DFT results

With r2SCAN, we obtain for a neutral Sn vacancy in LiNbO3-type ZnSnO3 in R3c (Sn-rich) an unrelaxed defect formation energy of 12.80 eV and a change in net magnetic moment of 2 μB.
With r2SCAN, we obtain for a neutral missing Ti atom (v_Ti) in barium pentatitanate in #14 (Wyckoff 4e, x = 0.29, y = 0.66, z = 0.05, titanium-rich growth conditions) an unrelaxed defect formation energy of 16.59 eV and a change in net magnetic moment of 2 μB.
With r2SCAN, we obtain for a neutral missing Hf atom (v_Hf) in HfSnO4 in #65 (Hf-rich chemical potentials) an unrelaxed defect formation energy of 19.43 eV and a change in net magnetic moment of 2 μB.
Calculations on a neutral Sn vacancy in rutile SnO2 in P42/mnm (Sn-rich) with r2SCAN yield an unrelaxed defect formation energy of 13.70 eV and a change in net magnetic moment of 2 μB.
Calculations on a neutral missing Lu atom (v_Lu) in CaLu2O4 in #62 (Wyckoff 4c, x = 0.08, y = 0.25, z = 0.39, lutetium-rich) with r2SCAN yield an unrelaxed defect formation energy of 14.57 eV.
With r2SCAN, we obtain for a neutral Sb vacancy in Cu3SbSe3 in Pnma (Sb-rich) an unrelaxed defect formation energy of 1.07 eV.
Calculations on a neutral C vacancy in witherite (BaCO3) in Pnma (C-rich) with r2SCAN yield an unrelaxed defect formation energy of 10.19 eV.
Calculations on a neutral Ta vacancy in TiTaC2 in P4/mmm (Ta-rich) with r2SCAN yield an unrelaxed defect formation energy of 6.92 eV.
With r2SCAN, we obtain for a neutral missing Mg atom (v_Mg) in YMg2Ni9 in #166 (Mg-rich chemical potentials) an unrelaxed defect formation energy of 2.69 eV.
Calculations on a neutral Ir vacancy in Mg3IrO6 in R-3 (site 3a at 0 0 0, Ir-rich) with r2SCAN yield an unrelaxed defect formation energy of 11.58 eV.
With r2SCAN, we obtain for a neutral missing Se atom (v_Se) in Bi2(SeO3)2(SeO4) in #15 (Wyckoff position 8f (0.13, 0.43, 0.47), in the Se-rich limit) an unrelaxed defect formation energy of 8.66 eV and a change in net magnetic moment of 2 μB.
Calculations on a neutral missing Ti atom (v_Ti) in TiPd2 in #139 (Ti-rich chemical potentials) with r2SCAN yield an unrelaxed defect formation energy of 3.56 eV.